Calculated properties

Calculations on a neutral S atom on N's site in bare GaN(10-10) surface (1.32 nm² cell) with r2SCAN+rVV10 (remark: the reference has a trapped carrier, so it depends on that one's depth) yield a Bader charge of the S atom (in the top atomic layer) of -0.97 e, a Bader charge of the S atom (in the second atomic layer) of -1.00 e, a Bader charge of the S atom (in the third atomic layer) of -1.07 e, a Bader charge of the S atom (in the fourth atomic layer) of -1.06 e and a Bader charge of the S atom (in the sixth atomic layer) of -1.06 e.

With r2SCAN, we obtain for S on O's site in bixbyite In2O3 [Ia-3] a Q_Bader(S), q = +6 of 2.57 e, a Q_Bader(S), q = +4 of 1.20 e, a Q_Bader(S), q = +2 of -0.10 e and a Q_Bader(S), q = 0 of -0.98 e.

With r2SCAN, we obtain for a sulfur dopant on an oxygen site (S_O) in magnesium oxide a Q_Bader(S), q = 0 of -1.69 e.